Computed values

crystal  symmetry  case  functional  result
Al<sub>4</sub>B<sub>2</sub>N<sub>2</sub>As<sub>3</sub>P  P1, no. 1  at 10 GPa  HSE06  theoretical min. direct gap 0.749 eV; median optical excitation energy 6.238 eV
C<sub>4</sub>H<sub>4</sub>Cl<sub>2</sub>HgN<sub>2</sub>  C2/c, no. 15  -  LDA  theoretical min. direct gap 2.152 eV
ordered W<sub>0.75</sub>Mo<sub>0.25</sub>O<sub>3</sub>  I4mm, no. 107  +2% biaxial strain in the (110) plane, other dimensions held  HSE06  theoretical min. direct gap 1.431 eV; elastic strain energy 9.644 meV atom⁻¹; half-trace of the in-plane stress tensor (compression negative) 5.655 GPa
InAlO3  R3c  -1.5% biaxial strain in the (0001) plane, other dimensions held  evGW@r2SCAN  theoretical min. direct gap 5.154 eV